Relaxed structures from a DFT study of a Si vacancy near the interface of HfO2/SiO2 on Si(110)

They can include metastable forms and reference structures, such as a clean host or a free molecule. Learned potentials proposed many of the starting structures, and made any amorphous part.

A periodic cell (H4Hf34O130Si121, charge -3, net moment 1 μB), relaxed in r2SCAN:
289
Lattice="10.8885 0 0 0 11.549 0 -0.6497 0.8591 35.8661" pbc="T T T"
Si 2.405 5.872 0.234
Si 8.046 6.02 0.336
Si 1.188 7.932 0.344
Si 6.741 8.003 0.31
Si 2.537 9.899 0.272
Si 6.768 3.995 0.385
Si 7.921 10.077 0.38
Si 2.589 2.183 0.522
Si 1.235 0.272 0.585
Si 6.514 0.426 0.569
Si 8.131 2.101 0.579
Si 1.111 3.988 0.732
Si 3.938 5.987 2.114
Si 5.308 7.935 2.207
Si 3.888 9.831 2.237
Si 5.356 4.088 2.299
Si 9.379 5.973 2.325
Si 10.739 7.932 2.311
Si 9.358 9.883 2.293
Si 5.176 0.238 2.431
Si 3.916 2.214 2.432
Si 10.774 0.217 2.477
Si 9.457 2.159 2.491
Si 10.77 4.086 2.721
Si 2.585 5.946 4.141
Si 6.663 0.203 4.248
Si 6.687 4.071 4.235
Si 8.034 5.998 4.248
Si 1.221 7.888 4.229
Si 6.647 7.906 4.168
Si 2.557 9.823 4.21
Si 8.015 9.821 4.227
Si 1.255 0.237 4.339
Si 8.017 2.122 4.34
Si 2.51 2.245 4.327
Si 1.15 4.158 4.754
Si 5.304 0.193 6.149
Si 5.303 4.072 6.138
Si 9.452 5.823 6.115
Si 3.949 6.004 6.086
Si 10.726 7.823 6.139
Si 5.31 7.905 6.093
Si 3.951 9.821 6.121
Si 9.406 9.815 6.142
Si 10.67 0.286 6.155
Si 3.968 2.13 6.155
Si 9.479 2.368 6.185
Si 1.146 4.067 7.751
Si 1.233 0.213 7.985
Si 8.037 2.117 8.033
Si 2.553 2.174 8.022
Si 2.578 5.926 8.022
Si 8.039 5.953 7.986
Si 1.248 7.883 8.029
Si 6.655 7.872 8.008
Si 2.577 9.824 8.041
Si 8.001 9.801 8.048
Si 6.66 0.203 8.061
Si 6.667 4.035 8.057
Si -0.173 11.734 9.836
Si 9.43 2.139 9.947
Si -0.081 4.057 9.865
Si 9.445 5.958 9.861
Si -0.123 7.895 9.938
Si 5.263 7.867 9.915
Si 3.882 2.143 9.981
Si 5.319 4.019 9.989
Si 3.918 5.916 9.995
Si 3.926 9.816 9.999
Si 9.382 9.809 9.956
Si 5.269 11.753 9.954
Si 6.727 7.851 11.741
Si 1.146 11.723 11.718
Si 2.385 2.168 11.831
Si 6.863 4.005 11.803
Si 8.122 5.967 11.763
Si 1.26 7.847 11.848
Si 6.685 11.774 11.833
Si 8.151 2.055 11.934
Si 2.532 9.825 11.933
Si 8.04 9.813 11.91
Si 1.021 4.059 12.023
Si 2.558 5.915 11.957
Si 5.387 4.077 13.54
Si 5.166 0.423 13.594
Si 3.836 2.329 13.596
Si 5.4 7.978 13.633
Si 4.115 9.899 13.694
Si -0.1 11.68 13.67
Si 4.071 5.981 13.783
Si 9.306 5.968 13.778
Si -0.062 7.765 13.751
Si 9.5 9.666 13.804
Si 9.271 1.88 14.061
Si 10.491 3.973 14.117
O 1.261 11.794 14.662
H 5.856 0.652 14.869
H 8.32 6.192 14.876
O 6.371 8.319 14.923
O 3.287 2.764 15.134
O 5.63 3.942 15.222
O 0.833 7.802 15.174
O 3.505 5.465 15.289
O 8.786 9.3 15.266
O 3.866 9.665 15.327
O 8.293 1.434 15.351
O 0.281 4.206 15.652
Si 4.098 4.02 15.855
Si 7.301 9.189 15.904
O 6.887 10.751 16.112
Si 1.28 11.505 16.236
O 0.435 10.137 16.437
Si 7.678 0.552 16.583
Si 0.928 8.598 16.563
Si 3.467 9.863 16.853
O 2.73 11.308 16.914
O 0.573 1.152 16.998
Si -0.091 4.468 17.19
O 2.433 8.639 17.163
O 7.205 8.421 17.311
O 4.024 3.912 17.449
O 9.438 5.346 17.362
O 6.618 1.419 17.47
O 8.857 11.62 17.598
O -0.023 7.972 17.685
O 10.453 3.137 18.044
O 1.096 5.213 18.011
O 4.558 9.854 18.052
Si 0.518 1.901 18.403
O 7.077 5.839 18.623
Si 8.665 5.712 18.711
O 1.968 2.29 19.037
Si 6.548 1.766 19.061
Hf 6.864 7.888 19.145
O 9.004 7.287 19.162
Si 10.507 7.952 19.239
O 7.361 3.114 19.364
Hf 3.731 3.603 19.384
Hf 9.162 11.1 19.457
O -0.069 0.97 19.627
O 5.034 2.002 19.628
Si 1.294 5.49 19.618
O 4.767 7.828 19.609
Si 4.227 9.408 19.598
O 7.768 9.57 19.797
O 7.298 0.553 19.894
O 2.871 5.528 19.886
O 0.606 6.927 19.999
O 10.417 9.397 19.97
O 9.014 4.956 20.103
O 2.736 9.747 20.068
O 0.605 4.319 20.498
O 5.06 4.76 20.48
Hf 7.008 4.49 20.74
O 5.251 10.029 20.678
O 6.712 6.683 20.998
Hf 1.661 1.453 21.08
O 3.074 2.893 21.201
Hf 4.465 6.589 21.375
Hf 6.928 10.706 21.514
O 9.049 11.263 21.506
O 3.195 11.953 21.733
Hf 10.112 4.647 21.924
O 3.07 7.941 21.972
O 0.729 11.181 21.99
O 6.378 3.039 22.089
O 9.555 7.399 22.086
Hf 2.488 9.97 22.085
Hf 9.986 9.403 22.209
Hf 4.576 2.033 22.271
O 7.808 9.167 22.541
O 8.085 4.986 22.554
O 5.793 11.914 22.575
O 9.472 2.84 22.656
O 3.377 5.592 22.797
Hf 7.725 7.101 22.784
O 1.048 2.126 22.858
O 0.939 8.769 22.924
O 0.523 5.529 23.014
O 5.596 7.402 23.079
Hf 10.17 0.853 23.228
Hf 1.781 6.983 23.438
Hf 7.605 2.885 23.73
O 3.766 9.998 23.729
O 8.279 0.979 23.949
O 3.651 3.037 23.851
O 9.777 10.462 23.877
O 5.923 4.757 24.46
Hf 4.902 11.672 24.506
Hf 3.963 4.923 24.583
Hf 4.915 8.51 24.597
O 6.305 10.095 24.602
O 5.993 1.91 24.698
O 8.311 6.758 24.75
Hf 1.877 2.35 24.784
O 3.316 7.155 24.826
O 0.161 1.143 25.032
O 3.08 0.797 25.291
O 1.999 4.348 25.34
O 0.653 6.848 25.365
Hf 8.261 10.569 25.382
O 7.903 3.532 25.634
Hf 7.118 5.466 25.998
O 5.839 7.114 26.012
O 9.711 9.258 26.027
Hf 9.765 7.375 26.11
O 8.844 12.035 26.512
O 4.492 9.283 26.589
O 5.261 11.875 26.613
Hf 6.347 2.367 26.682
O 3.829 5.48 26.697
Hf 1.679 5.728 26.848
O 1.549 2.075 26.917
O 7.353 9.84 27.051
Hf -0.146 12.084 27.064
O 4.325 2.615 27.178
O 8.546 6.175 27.33
Hf 3.219 0.82 27.403
O 6.164 4.312 27.373
O 1.7 10.859 27.405
Hf 4.433 7.393 27.465
O 0.087 4.673 27.589
O 2.426 7.615 27.625
Hf 5.716 10.246 27.888
O -0.124 7.401 27.973
Hf 1.079 9.066 28.281
Hf 4.353 4.225 28.428
O -0.47 1.765 28.513
O 6.773 1.765 28.492
O 2.409 4.587 28.513
O 10.336 10.455 28.493
Hf 0.992 3.061 28.729
O 5.347 8.549 28.945
Hf 9.724 5.701 28.977
O 4.877 6.1 29.035
O 4.277 11.472 29.002
O 2.591 1.85 29.281
O 7.973 11.366 29.568
O 8.199 4.675 29.746
Si 9.411 10.665 29.816
Si 7.265 1.233 29.922
O 0.144 4.382 30.144
O 1.651 8.971 30.108
O 4.632 3.328 30.326
O 9.019 9.217 30.319
Hf 4.067 1.165 30.586
O 8.306 2.236 30.62
O 9.711 6.81 30.621
Hf 5.317 7.246 30.646
O 6.001 0.963 30.885
O 10.3 11.486 30.879
Si 8.126 3.781 31.084
O 7.176 7.513 31.12
Si 8.731 7.929 31.225
O 3.93 8.416 31.359
Si 2.337 8.487 31.515
O 0.367 2.324 31.59
Si 0.009 3.914 31.709
Si 5.14 4.071 31.732
O 4.775 5.62 31.711
O 6.741 3.928 31.89
O 1.76 7.034 31.936
Si -0.286 0.915 32.115
O 9.348 4.113 32.12
O 3.259 11.772 32.104
O 1.075 4.645 32.672
O 1.958 9.514 32.689
O 4.391 3.132 32.842
O 9.018 8.373 32.751
O 9.247 1.17 32.947
Si 2.242 11.042 33.138
O 0.821 11.795 33.06
Si 1.253 6.182 33.212
O -0.229 6.597 33.663
Si 9.575 7.699 34.097
Si 8.973 1.203 34.54
Si 4.358 3.105 34.485
O 2.231 6.39 34.499
O 2.716 10.991 34.691
O 5.145 4.454 34.948
O 8.392 6.937 34.881
O 8.198 11.377 34.929
O 5.056 1.741 35.029
O 8.165 2.543 34.967
O 2.817 3.131 34.969
O -0.6 8.842 34.989
H 5.22 8.811 34.959
O -0.467 1.298 35.208
H -0.564 4.7 35.517

A periodic cell (H4Hf34O130Si121, charge -3, net moment 1 μB), relaxed in r2SCAN:
289
Lattice="10.8885 0 0 0 11.549 0 -0.6497 0.8591 35.8661" pbc="T T T"
Si 2.418 5.87 0.274
Si 6.791 8.042 0.282
Si 2.541 9.924 0.271
H 10.82 3.845 0.444
Si 6.845 4.044 0.411
Si 8.112 6.073 0.406
Si 1.204 7.942 0.351
Si 7.973 10.119 0.365
Si 2.65 2.229 0.542
Si 1.278 0.32 0.604
Si 6.641 0.492 0.6
Si 8.281 2.193 0.7
Si 1.239 4.039 1.139
Si 3.979 6.008 2.093
Si 5.347 7.952 2.164
Si 3.928 9.832 2.205
Si 5.388 4.098 2.287
Si 9.546 5.868 2.309
Si 10.687 7.938 2.272
Si 9.371 9.911 2.274
Si 5.245 0.219 2.402
Si 4.007 2.181 2.413
Si 10.74 0.26 2.45
Si 9.702 2.359 2.606
Si 0.864 3.954 3.547
Si 2.461 5.85 3.984
Si 8.059 6.032 4.118
Si 1.218 7.869 4.144
Si 6.643 7.905 4.136
Si 6.677 0.208 4.241
Si 8.023 2.137 4.226
Si 2.458 2.229 4.167
Si 6.71 4.104 4.22
Si 2.579 9.783 4.164
Si 8.011 9.823 4.199
Si 1.284 0.183 4.251
Si 10.735 4.052 5.899
Si 3.836 5.953 5.984
Si 5.239 7.868 6.026
Si 5.249 0.235 6.096
Si 10.736 0.203 6.103
Si 9.372 2.141 6.144
Si 3.877 2.177 6.068
Si 5.268 4.08 6.083
Si 9.369 5.97 6.063
Si 10.755 7.877 6.088
Si 3.942 9.821 6.088
Si 9.387 9.808 6.113
Si 1.172 4.051 7.931
Si 1.227 0.197 7.981
Si 6.616 0.215 8.014
Si 2.56 2.148 8.011
Si 6.625 4.053 8.012
Si 2.567 5.946 7.993
Si 7.996 5.975 7.973
Si 1.229 7.894 8.009
Si 6.593 7.867 7.953
Si 2.581 9.821 8.02
Si 7.955 9.803 8.003
Si 7.997 2.134 8.058
Si 9.405 5.98 9.849
Si 10.688 11.723 9.817
Si -0.151 4.064 9.938
Si -0.148 7.907 9.914
Si 5.247 7.867 9.89
Si 9.334 9.809 9.924
Si 5.265 11.754 9.941
Si 3.881 2.14 9.97
Si 9.399 2.124 9.961
Si 5.311 4.021 9.97
Si 3.904 5.915 9.97
Si 3.917 9.816 9.981
Si 6.702 7.853 11.724
Si 1.122 11.721 11.699
Si 2.371 2.162 11.813
Si 6.843 4.009 11.792
Si 8.097 5.974 11.759
Si 1.239 7.853 11.824
Si 6.663 11.769 11.83
Si 8.12 2.053 11.94
Si 2.547 5.926 11.936
Si 2.518 9.829 11.913
Si 8.021 9.811 11.897
Si 1.022 4.062 12.038
Si 5.364 4.079 13.527
Si 5.142 0.419 13.59
Si 3.817 2.327 13.584
Si 5.382 7.981 13.62
Si -0.072 7.769 13.735
Si 4.091 9.896 13.685
Si -0.114 11.68 13.657
Si 4.053 5.984 13.771
Si 9.292 5.977 13.768
Si 9.485 9.665 13.79
Si 9.255 1.879 14.054
Si 10.467 3.977 14.112
O 1.246 11.802 14.646
H 5.834 0.647 14.863
H 8.309 6.198 14.868
O 6.361 8.323 14.901
O 3.264 2.768 15.118
O 5.606 3.943 15.206
O 0.825 7.805 15.154
O 8.281 1.433 15.341
O 3.483 5.465 15.272
O 8.774 9.294 15.25
O 3.847 9.648 15.316
O 0.268 4.207 15.636
Si 4.075 4.022 15.845
Si 7.288 9.186 15.893
O 6.879 10.749 16.095
Si 1.271 11.507 16.221
O 0.425 10.139 16.412
Si 0.912 8.599 16.548
Si 7.671 0.547 16.575
Si 3.453 9.856 16.844
O 2.724 11.306 16.891
O 0.572 1.153 16.989
Si -0.098 4.468 17.179
O 2.414 8.638 17.156
O 9.429 5.343 17.347
O 7.19 8.415 17.295
O 4.004 3.912 17.436
O 6.612 1.415 17.456
O 8.854 11.615 17.582
O -0.048 7.976 17.661
O 10.451 3.136 18.03
O 1.091 5.217 17.99
O 4.545 9.847 18.039
Si 0.517 1.9 18.398
O 7.069 5.84 18.605
Si 8.656 5.709 18.698
Si 6.543 1.766 19.048
O 1.965 2.289 19.032
O 8.997 7.285 19.149
Hf 6.857 7.887 19.137
Si 10.498 7.953 19.221
O 7.355 3.115 19.346
Hf 3.727 3.601 19.38
Hf 9.158 11.1 19.447
O -0.073 0.968 19.617
O 5.029 2.001 19.606
Si 1.291 5.492 19.599
O 4.762 7.827 19.601
Si 4.222 9.406 19.591
O 7.764 9.571 19.775
O 7.295 0.554 19.88
O 2.866 5.525 19.87
O 0.606 6.933 19.972
O 10.412 9.397 19.951
O 9.007 4.953 20.088
O 2.734 9.75 20.064
O 0.597 4.325 20.478
O 5.057 4.76 20.471
Hf 7.004 4.486 20.73
O 5.253 10.031 20.661
O 6.711 6.681 20.984
Hf 1.662 1.448 21.08
O 3.077 2.888 21.196
Hf 4.466 6.589 21.376
Hf 6.926 10.706 21.503
O 9.046 11.262 21.492
O 3.196 11.951 21.735
Hf 10.11 4.648 21.912
O 3.07 7.939 21.962
O 0.728 11.176 21.981
O 6.379 3.033 22.074
O 9.558 7.394 22.068
Hf 2.49 9.966 22.085
Hf 9.989 9.4 22.194
Hf 4.575 2.03 22.282
O 8.084 4.985 22.542
O 7.809 9.162 22.515
O 9.476 2.839 22.643
O 5.794 11.91 22.568
O 3.379 5.588 22.793
Hf 7.726 7.101 22.771
O 1.052 2.118 22.858
O 0.939 8.765 22.915
O 0.526 5.524 22.999
O 5.598 7.404 23.068
Hf 10.171 0.85 23.226
Hf 1.781 6.978 23.433
Hf 7.606 2.884 23.718
O 3.771 9.992 23.726
O 8.283 0.982 23.945
O 3.648 3.034 23.852
O 9.77 10.454 23.86
O 5.923 4.759 24.445
Hf 4.913 11.663 24.507
Hf 3.963 4.923 24.585
Hf 4.922 8.504 24.599
O 6.314 10.088 24.589
O 5.988 1.914 24.678
O 8.313 6.773 24.734
Hf 1.882 2.341 24.793
O 3.32 7.153 24.814
O 0.164 1.128 25.03
O 3.091 0.785 25.293
O 2.001 4.342 25.342
O 0.66 6.84 25.349
Hf 8.27 10.557 25.38
O 7.903 3.531 25.619
Hf 7.122 5.467 25.985
O 5.838 7.108 26.004
O 9.746 9.267 26.022
Hf 9.776 7.38 26.093
O 8.843 12.022 26.513
O 4.509 9.284 26.592
O 5.294 11.871 26.609
Hf 6.345 2.368 26.669
O 3.828 5.482 26.696
O 1.553 2.057 26.915
Hf 1.679 5.725 26.852
O 7.366 9.793 27.027
Hf -0.141 12.065 27.065
O 4.324 2.61 27.167
O 8.556 6.173 27.306
Hf 3.229 0.807 27.404
O 6.157 4.318 27.35
O 1.701 10.848 27.42
Hf 4.441 7.391 27.47
O 0.095 4.652 27.578
O 2.436 7.616 27.632
O -0.103 7.379 27.947
Hf 5.749 10.236 27.893
Hf 1.076 9.054 28.295
Hf 4.358 4.216 28.428
O -0.466 1.752 28.506
O 6.761 1.813 28.494
O 2.415 4.571 28.506
O 10.325 10.435 28.502
Hf 0.996 3.045 28.735
O 5.371 8.542 28.946
Hf 9.729 5.687 28.956
O 4.885 6.091 29.033
O 4.294 11.462 28.992
O 2.601 1.834 29.268
O 7.931 11.359 29.494
O 8.214 4.647 29.713
Si 9.364 10.652 29.799
Si 7.257 1.235 29.903
O 0.165 4.397 30.129
O 1.616 8.938 30.13
O 4.623 3.319 30.334
O 8.94 9.219 30.314
Hf 4.074 1.155 30.58
O 8.316 2.214 30.606
O 9.706 6.819 30.575
Hf 5.318 7.23 30.653
O 6.008 0.956 30.879
O 10.207 11.493 30.879
Si 8.141 3.765 31.059
O 7.174 7.478 31.158
Si 8.727 7.913 31.223
O 3.905 8.379 31.341
O 0.37 2.315 31.52
Si 2.316 8.461 31.536
Si 0.024 3.907 31.687
Si 5.153 4.064 31.736
O 4.775 5.609 31.708
O 6.757 3.928 31.857
O 1.726 7.024 31.99
Si -0.308 0.929 32.09
O 9.362 4.109 32.089
O 3.263 11.772 32.092
O 1.088 4.609 32.67
O 9.084 8.339 32.734
O 1.981 9.509 32.702
O 4.439 3.142 32.873
O 9.269 1.258 32.965
O 0.809 11.778 32.992
Si 2.236 11.048 33.124
Si 1.239 6.137 33.253
O -0.254 6.5 33.718
Si 9.601 7.673 34.104
Si 4.433 3.153 34.519
O 2.209 6.338 34.541
Si 9.058 1.271 34.573
O 2.698 11.037 34.678
O 8.389 6.982 34.894
O -0.528 8.824 34.945
H 5.262 8.858 34.934
O 8.295 11.434 34.949
O 2.886 3.174 34.991
O 5.233 4.5 34.96
O 5.163 1.815 35.077
O 8.288 2.609 35.073
O -0.345 1.342 35.159

A periodic cell (H4Hf34O130Si121, charge -3, net moment 1 μB), relaxed in r2SCAN:
289
Lattice="10.8885 0 0 0 11.549 0 -0.6497 0.8591 35.8661" pbc="T T T"
Si 2.41 5.9 0.199
Si 8.014 6.067 0.281
Si 1.188 7.961 0.336
Si 6.71 8.046 0.282
Si 2.547 9.928 0.278
Si 6.755 4.024 0.369
Si 7.901 10.109 0.384
Si 2.583 2.201 0.519
Si 1.23 0.29 0.59
Si 6.495 0.459 0.572
Si 8.11 2.125 0.572
Si 1.105 4.004 0.606
Si 3.932 6.016 2.099
Si 5.307 7.962 2.2
Si 3.911 9.876 2.241
Si 5.356 4.115 2.302
Si 9.336 6.024 2.26
Si 10.726 7.965 2.292
Si 9.339 9.911 2.294
Si 10.764 0.241 2.479
Si 5.179 0.304 2.457
Si 9.446 2.182 2.474
Si 3.879 2.265 2.458
Si 10.725 4.132 2.539
Si 2.545 5.989 4.103
Si 6.703 4.103 4.242
Si 8.058 6.029 4.23
Si 6.639 7.914 4.165
Si 1.219 7.95 4.206
Si 7.993 9.847 4.23
Si 2.57 9.869 4.2
Si 1.253 0.275 4.337
Si 6.688 0.265 4.277
Si 2.423 2.338 4.345
Si 8.088 2.188 4.386
Si 0.978 4.283 4.586
Si 9.611 5.783 5.993
Si 5.295 4.07 6.132
Si 3.894 5.972 6.074
Si 5.286 7.875 6.088
Si 10.73 7.859 6.114
Si 3.959 9.818 6.118
Si 9.391 9.813 6.139
Si 5.281 0.221 6.151
Si 10.704 0.233 6.178
Si 3.916 2.156 6.158
Si 9.581 2.318 6.294
Si 1.023 3.915 7.929
Si 8.131 5.901 7.894
Si 6.689 4.029 8.037
Si 2.484 5.829 7.998
Si 1.237 7.844 8.017
Si 6.687 7.806 7.974
Si 2.594 9.769 8.048
Si 7.984 9.775 8.041
Si 1.253 11.699 8.014
Si 2.548 2.124 8.071
Si 8.046 2.1 8.075
Si 6.654 11.737 8.06
Si -0.177 11.693 9.849
Si 9.443 5.924 9.85
Si 5.275 7.801 9.886
Si -0.127 7.862 9.932
Si 3.907 2.103 9.998
Si 9.416 2.091 10.004
Si -0.111 4.011 10.006
Si 5.331 3.993 9.974
Si 3.891 5.865 9.957
Si 3.95 9.765 9.993
Si 9.37 9.773 9.953
Si 5.281 11.713 9.968
Si 6.715 7.806 11.735
Si 1.154 11.686 11.723
Si 2.397 2.13 11.843
Si 6.861 3.975 11.802
Si 8.12 5.936 11.754
Si 1.259 7.812 11.844
Si 2.542 9.784 11.925
Si 8.036 9.766 11.912
Si 6.68 11.723 11.854
Si 8.127 2.01 11.967
Si 2.567 5.886 11.952
Si 1.044 4.024 12.098
Si 5.388 4.049 13.543
Si 5.16 0.379 13.61
Si 3.845 2.293 13.609
Si 5.402 7.949 13.635
Si 4.107 9.859 13.7
Si -0.1 11.651 13.671
Si 9.312 5.938 13.769
Si 4.077 5.954 13.782
Si -0.057 7.737 13.754
Si 9.502 9.634 13.804
Si 9.269 1.851 14.074
Si 10.496 3.945 14.138
O 1.258 11.775 14.665
H 5.853 0.6 14.883
H 8.318 6.16 14.861
O 6.379 8.3 14.918
O 3.294 2.735 15.145
O 5.632 3.92 15.225
O 0.832 7.78 15.181
O 3.502 5.437 15.284
O 8.79 9.276 15.27
O 3.852 9.618 15.332
O 8.293 1.411 15.365
O 0.282 4.186 15.669
Si 4.1 3.998 15.858
Si 7.305 9.165 15.907
O 6.893 10.725 16.127
Si 1.281 11.487 16.238
O 0.434 10.121 16.438
Si 7.678 0.53 16.595
Si 0.921 8.58 16.569
Si 3.462 9.836 16.858
O 2.734 11.286 16.909
O 0.58 1.136 17.004
Si -0.092 4.455 17.204
O 2.423 8.62 17.18
O 7.206 8.394 17.313
O 9.437 5.334 17.371
O 6.617 1.398 17.479
O 4.027 3.9 17.453
O 8.862 11.605 17.608
O -0.036 7.962 17.69
O 1.096 5.204 18.019
O 10.454 3.123 18.055
O 4.556 9.835 18.053
Si 0.524 1.887 18.408
O 7.077 5.827 18.633
Si 8.665 5.702 18.719
O 1.972 2.282 19.042
Si 6.549 1.757 19.067
O 9.002 7.277 19.174
Hf 6.864 7.88 19.151
Si 10.505 7.944 19.247
O 7.36 3.107 19.366
Hf 3.734 3.598 19.388
Hf 9.166 11.091 19.466
O -0.062 0.958 19.634
O 5.036 1.994 19.636
Si 1.297 5.484 19.625
O 4.767 7.821 19.619
Si 4.227 9.401 19.604
O 7.767 9.563 19.799
O 7.302 0.548 19.903
O 2.873 5.523 19.89
O 0.608 6.922 20.004
O 10.417 9.388 19.978
O 9.016 4.946 20.11
O 2.737 9.745 20.073
O 0.608 4.314 20.506
O 5.062 4.754 20.487
Hf 7.01 4.484 20.744
O 5.252 10.027 20.68
O 6.713 6.677 21.004
Hf 1.664 1.45 21.086
O 3.076 2.89 21.205
Hf 4.468 6.585 21.382
Hf 6.927 10.702 21.519
O 9.05 11.257 21.513
O 3.197 11.951 21.741
Hf 10.115 4.645 21.931
O 3.072 7.939 21.977
O 0.731 11.179 21.996
O 6.382 3.035 22.093
O 9.558 7.394 22.091
Hf 2.49 9.968 22.09
Hf 9.988 9.4 22.217
Hf 4.578 2.032 22.276
O 7.81 9.163 22.544
O 8.086 4.982 22.561
O 5.794 11.912 22.579
O 9.475 2.838 22.661
O 3.378 5.591 22.803
Hf 7.727 7.098 22.788
O 1.05 2.126 22.861
O 0.941 8.768 22.929
O 0.526 5.527 23.021
O 5.598 7.404 23.082
Hf 10.172 0.852 23.232
Hf 1.783 6.983 23.443
Hf 7.609 2.885 23.734
O 3.768 10 23.734
O 3.653 3.04 23.854
O 9.779 10.461 23.883
O 8.281 0.978 23.954
O 5.925 4.762 24.464
Hf 4.903 11.674 24.511
Hf 3.966 4.926 24.589
Hf 4.92 8.512 24.6
O 6.308 10.099 24.605
O 5.995 1.913 24.699
Hf 1.879 2.357 24.787
O 8.314 6.763 24.753
O 3.319 7.159 24.829
O 0.162 1.149 25.034
O 3.081 0.804 25.294
O 2.002 4.356 25.344
O 0.654 6.857 25.367
Hf 8.263 10.578 25.387
O 7.904 3.536 25.637
Hf 7.121 5.473 26.001
O 5.843 7.121 26.015
O 9.713 9.266 26.036
Hf 9.767 7.383 26.115
O 8.843 12.047 26.517
O 4.496 9.292 26.591
O 5.262 11.884 26.617
Hf 6.346 2.375 26.684
O 3.831 5.49 26.701
O 1.549 2.086 26.918
Hf 1.681 5.74 26.851
O 7.355 9.852 27.056
Hf -0.146 12.098 27.067
O 4.323 2.627 27.175
O 8.547 6.184 27.334
Hf 3.22 0.832 27.405
O 6.165 4.321 27.375
O 1.702 10.872 27.401
Hf 4.436 7.402 27.468
O 0.088 4.686 27.591
O 2.428 7.627 27.627
Hf 5.717 10.256 27.893
O -0.121 7.411 27.976
Hf 1.079 9.082 28.276
Hf 4.354 4.236 28.428
O -0.471 1.781 28.516
O 6.766 1.785 28.498
O 2.41 4.6 28.517
O 10.34 10.476 28.492
Hf 0.992 3.075 28.729
O 5.352 8.558 28.947
Hf 9.725 5.714 28.982
O 4.879 6.11 29.038
O 4.278 11.485 29.005
O 2.592 1.864 29.281
O 7.969 11.385 29.564
O 8.196 4.692 29.751
Si 9.407 10.682 29.81
Si 7.261 1.25 29.926
O 0.139 4.392 30.145
O 1.664 9.01 30.099
O 4.634 3.342 30.325
O 9.008 9.226 30.286
Hf 4.066 1.179 30.589
O 8.304 2.252 30.622
O 9.711 6.827 30.623
Hf 5.319 7.258 30.649
O 6 0.977 30.891
O 10.288 11.498 30.884
Si 8.124 3.797 31.088
O 7.177 7.526 31.128
Si 8.73 7.951 31.216
O 3.938 8.44 31.357
Si 2.344 8.513 31.503
O 0.364 2.339 31.6
Si 0.007 3.929 31.711
Si 5.138 4.085 31.732
O 4.771 5.634 31.714
O 6.739 3.943 31.894
O 1.762 7.055 31.898
Si -0.293 0.928 32.119
O 9.346 4.13 32.123
O 3.252 11.789 32.103
O 1.072 4.675 32.665
O 9.027 8.429 32.73
O 1.962 9.527 32.689
O 4.384 3.14 32.835
O 9.241 1.188 32.951
Si 2.238 11.057 33.138
O 0.813 11.803 33.061
Si 1.255 6.219 33.184
O -0.224 6.65 33.634
Si 9.577 7.746 34.076
Si 8.966 1.226 34.544
Si 4.349 3.113 34.478
O 2.243 6.445 34.461
O 2.714 11.015 34.69
O 8.383 6.98 34.842
O 5.128 4.466 34.94
H 5.167 8.893 34.947
O 8.176 11.409 34.933
O 5.044 1.75 35.022
O 8.166 2.572 34.97
O 2.81 3.131 34.965
O -0.598 8.88 34.978
O -0.475 1.306 35.213
H -0.49 4.695 35.327
